We ran r2SCAN+DMFT at 600 K with a fixed double counting, paramagnetic on Li6Ni2CuN3 (P-3m1, no. 164) (double counting: fixed, bands: r2scan, kelvin: 600) and found that its charge gap of the paramagnetic DMFT solution is 0.0 eV, its largest dynamically screened local magnetic moment along a single axis in the paramagnetic phase (DMFT) is 0.42 μB and its maximum root-mean-square z component of the instantaneous local moment in DMFT is 1.07 μB.
When Zn5CoMo6O24 (P-4m2, no. 115) is calculated with r2SCAN+U (remark: the magnetic order is undecided), the total magnetic moment per atom is 0.08 μB/atom.